DFT results

Compound, Symmetry, Theory, Fermi-level density of states [per eV per atom]
V3Ni20B6, Fm-3m, r2SCAN, 0.72
TiP, "P6₃/mmc, No. 194", r2SCAN, 0.74